Simulation summary

* FeGa (P4/mmm), (211) surface: r2SCAN E_surf 1.5 J/m²
* monoclinic Cu2ZnSiTeS3 (#8): r2SCAN lattice thermal conductivity along the a axis at 300 K from the Boltzmann transport equation with r2SCAN 6.49 W/(m·K), κ_L along b at 300 K (r2SCAN, phonon BTE) 5.12 W/(m·K), c-axis lattice thermal conductivity at 300 K from the Boltzmann transport equation with r2SCAN 5.86 W/(m·K), phonon MFP at 50% of cumulative κ_L at 300 K from the Boltzmann transport equation with r2SCAN 136.8 nm, average lattice thermal conductivity κ_L at 300 K without isotope scattering (Boltzmann transport equation, r2SCAN) 5.74 W/(m·K), four-phonon contribution to the total scattering rate of heat-carrying phonons at 300 K (BTE, r2SCAN) 12.2 %